According to mBJ, Cs5AuAsP in No. 160 has a hole mass (harmonic mean over directions) of 0.941 m_e.

According to PBEsol+DMFT, V_Al^{0} in Sc2Co3Al in No. 166 (24-site supercell) has a largest lasting moment of a d shell in the paramagnet of 0.448 μB and a largest instantaneous moment of a d shell of 1.488 μB.